Simulation summary

hybrid DFT (HSE06) run on cubic Bi2Nb3Te5 (I-43m) finished: calculated least direct gap = 1.04 eV
DFT (r2SCAN) run on LiBa2OsO6 (Fm-3m) finished: mass that the first step gives off as O2 = 9.9 %